At the DFT-PBEsol level, Rb₄AuI₂Cl (P-1, No. 2) shows an energy relative to the P2/m order of 7.781 meV/atom.
At the hybrid DFT (HSE06) level, the Ta-Ru-Co compound Ta₂Ru₇Co (P3m1, No. 156) (remark: doubtful) shows an energy of formation of 0.06 eV per atom.